DFT results

| compound | space group | case | functional | remark | result |
|---|---|---|---|---|---|
| 4H-silicon carbide | - | Sc-for-Si substitution next to a C interstitial, Si_k site, net magnetic moment 0 μB when the charge is +1 and 1 μB when it is 0 | DD-r²SCAN | such values missed their lab check | free-to-bound emission linewidth at 0 K (electron capture in charge state +1) 0.40 eV; PL FWHM (0 K, hole capture, initial charge 0) 0.45 eV |
| wurtzite GaN | P63mc | Mg on Ga's site next to a vacancy of Ga, net spin 0 μB at charge 0 and 1 μB at charge -1, in a metastable form at charge -1 | DD-r²SCAN | a lower electronic state was found; such values missed their lab check | PL FWHM (0 K, hole capture, initial charge -1) 0.49 eV |